formula  space group  method  per-atom electron population of the occupied Pt(5d) states  Pt 5d-band center vs. EF (occupied states) [eV]  per-atom electron population of the occupied Ag(4d) states  Ag 4d-band center vs. EF (occupied states) [eV]  per-atom electron population of the occupied Au(5d) states  Au 5d-band center vs. EF (occupied states) [eV]
triclinic Au5Ag2Pt2  P-1  r²SCAN  9.2  -2.56  9.9  -4.58  9.8  -4.33